Calculated properties

formula  space group  case  method  remark  result
polar o-phase (Pca21) HfO₂ containing uncompensated O vacancies at a site concentration of 6.25%  -  σ = 0, Hf₃₂O₆₀ supercell  LDA  not checked against measurements  one third of the trace of the static dielectric tensor at fixed strain 22.1; one third of the trace of the optical dielectric tensor 6.21; static dielectric constant along the long a axis at fixed strain 20.5; static relative permittivity ε_r along the b axis at constant strain 24.2; static dielectric constant along the polar c axis at fixed strain 21.6
Al(CH₃)F₂* on Al/Co-terminated CoAl(110)  -  -  rev-vdW-DF2  this method missed its lab check on binding energies; some starts fell apart, so it may be short-lived  ΔG_ads (harmonic approximation, 200 °C, 10 Pa) -0.33 eV; ΔG_ads (harmonic approximation, 300 °C, 10 Pa) -0.06 eV; ΔG_ads (harmonic approximation, 400 °C, 10 Pa) 0.20 eV
RuAl intermetallic  Pm3̄m  Oᵢ diffusion  PBEsol + harmonic transition-state theory on rescaled r2SCAN geometries and vibrations  not checked against measurements  log10 diffusivity (m²/s, T = 100 °C) -26.5; log10 diffusivity (m²/s, T = 400 °C) -17.4; log10 diffusivity (m²/s, T = 800 °C) -13.3; activation energy for diffusion from the Arrhenius slope at 400 °C 1.50 eV; log10 of the diffusion pre-exponential factor D_0 (m²/s) at 400 °C -6.2
pair of neutral As and Y atoms in vacuum  -  lowest-energy spin-unrestricted solution found  scalar-relativistic LDA  unlike r2SCAN's  net number of unpaired electrons at 1.4 Å 0.00
capacitor stack at 0 V (film: wurtzite Al₀.₆₇Sc₀.₃₃N (0001), both electrodes: N-terminated WN (0001))  -  monodomain layer 8 cation planes thick, lower-fraction cation ordered into zigzag chains, abrupt junctions, WN (NiAs prototype) strained to be commensurate with the layer  HSE06 band edges on the r2SCAN+rVV10 line-up  this method missed its lab check; an electrode reconstructed; a band edge is near the Fermi level in r2SCAN+rVV10, so carriers may spill into the film  φ_Bn at the interface where P points from the electrode into the film 3.03 eV; electron Schottky barrier height with polarization pointing toward the interface 3.42 eV; Schottky barrier for holes Φ_Bp (P away from the contact) 1.22 eV; hole barrier height for polarization directed toward the interface 0.84 eV
the aqueous oxidation of the Ge-Ge bond of GeH2F-GeH3 (a cluster model of germanium) by H2O2  -  3 further explicit waters, etchant at 1 mol/L, multistep oxidation  r2SCAN-D4/SMD//B3LYP-D4  this method missed its lab check  G_rel of the reactant complex (RC) at 25 °C, with the infinitely separated reactants set to zero 24.4 kJ mol⁻¹; free energy of the adduct intermediate relative to the isolated reactants at 25 °C 53.0 kJ mol⁻¹; Gibbs energy of the second transition state relative to the separated reactants (2 Ge-O bonds form, Ge-Ge breaks and O-O breaks, 25 °C) 81.8 kJ/mol; product-complex free energy at 25 °C, referenced to the free reactants -345.3 kJ mol⁻¹
the gas-phase dissociative electron attachment e⁻ + InMe2(acac) → InMe2 + acac⁻  -  acac: acetylacetonato  ωB97M-V//ωB97X-D3(BJ)  not checked against measurements  thermodynamic threshold (T = 0 K) 1.40 eV
Cu  Fm3̄m  suspended (110)-oriented film, 0.76 nm in thickness,, 6 atomic planes, ordered array of 5.5 O adatoms per nm² on the upper surface, at 300 K, current flow in the [001] direction  r²SCAN  not checked against measurements  ballistic Landauer conductance per unit width at μ − E_F = -0.2 eV 5.09 G₀/nm; ballistic Landauer conductance per unit width at μ − E_F = -0.1 eV 5.95 G₀/nm; ballistic Landauer conductance per unit width at μ − E_F = +0.1 eV 5.70 G₀/nm; ballistic Landauer conductance per unit width at μ − E_F = +0.2 eV 5.57 G₀/nm
Si substituting for Al at the coincidence interface of NiAl(110) with bcc Ta(110)  -  one solute atom per 0.70 nm², matched at 2:3 surface cells, rotated by 0°, Ta strained by 0.1% and 0.1%  GGA-PBEsol  the same calculation in r2SCAN missed its lab check; an idealized interface, with no sites tried inside the Ta; the conductor would break within itself first  change in ideal work of separation per segregant atom, Rice-Wang thermodynamic model, segregant on the Ta fracture surface (negative if embrittling) 2.01 eV
reaction CHCHC(O)CCHC* + O* → CCHC(O)CCHC* + OH* on the Mo(110) surface  -  -  rev-vdW-DF2  this method missed its lab check  E_a relative to separately adsorbed reactants 1.56 eV
gaseous ZnMe2(NH3)  -  name: amminedimethylzinc  ωB97X-D3(BJ)  -  zero-point energy 2.919 eV
the aqueous cleavage of the Si-Si bond of SiH3-SiH3 (a cluster model of silicon) by HF2⁻ with NH4⁺  -  3 further explicit waters, etchant at 1 mol/L, its parts already together, an alternative to the lowest path found, direct path with no adduct  LC-ωPBE-D3(BJ)/SMD//B3LYP-D4  this method missed its lab check  largest free energy barrier at 25 °C measured from the reactants or any preceding minimum 119.3 kJ mol⁻¹
perovskite SrZrO₃ with 6 Sr replaced by Ba in a supercell of 8 formula units  -  single quasirandom supercell, lattice fixed at its zero-stress parameters, P21/m phase, a ≤ b ≤ c in pseudocubic notation, single-domain state at 0 K  GGA-PBEsol  the same calculation in r2SCAN+rVV10 missed its lab check  average static permittivity ⟨ε_s⟩ 51.8; static dielectric tensor component ε_aa 54.6; ε_b(0) 55.1; static ε_r along c 45.7
Mg (single atom) / free-standing 1L h-BN with tetravacancy (1 N + 3 adjacent atoms missing)  -  -  rev-vdW-DF2 on r2SCAN+rVV10 geometries  the same calculation in r2SCAN+rVV10 missed its lab check  E_b at the lowest-energy site, relative to the free atom (positive = bound) 5.21 eV; lowest-energy-site energy with respect to an adatom on the pristine monolayer -5.06 eV
gas-phase dissociation Ga(SMe)3 → Ga(SMe)2 + SMe  -  -  PBE0-D3(BJ)//ωB97X-D3(BJ)  not checked against measurements  bond cleavage energy at 0 K 3.27 eV
beta-Ga₂O₃  C2/m  gallium vacancy neighboring tin replacing gallium, charge -2, on the Ga site with 4 O at 1.84 to 1.87 Å, atom: Sn with 6 O at 2.01 to 2.06 Å, part of the defect  HSE06 ΔSCF on r2SCAN geometries  such values missed their lab check, which had only other elements  Sn 3d core-level shift with respect to Sn_Ga in the +1 charge state -1.72 eV